Computed values

Formula, Space group, System, Functional, Result, measured
As2S3, P-1, +1% uniaxial strain along [010], HSE06+D3, calculated band gap 2.8 eV, "unstrained As2S3 (phase not stated): band gap = 2.5 eV (single crystal, indirect, optical absorption)"
La3LuCo4Sn2, Amm2, at 4.5 GPa, PET-OMat-S (machine-learned potential), volume per atom 20 Å3/atom, -
hexagonal Ru2Ge, "P6_3/mmc, hexagonal", -, PET-OMat-S (machine-learned potential), elastic constant C11 188.2 GPa; elastic constant C12 318.1 GPa; elastic constant C13 158.2 GPa; elastic constant C33 311.8 GPa; elastic constant C44 20.51 GPa, -
Au7Cu2, C2/m, -, DFT-r2SCAN, mean bond length between the Au site and its 12 nearest neighbours 2.863 angstrom, -